Compound  Symmetry  System  Method  Remark  m$_e$* [mₑ]
K$_2$TaNbO$_6$  #123  +1.5% shear strain between [110] and [001]  DFT-PBE  doubtful  0.39
TiSiO$_4$  #65  -  DFT-PBEsol  -  0.81
LaSiGeTaO8  I-4m2  +1.5% biaxial strain in the (100) plane, other dimensions held  AM05  doubtful  2.13
BiSb$_3$Si$_4$O$_{14}$  #166  -  DFT-PBE  -  0.39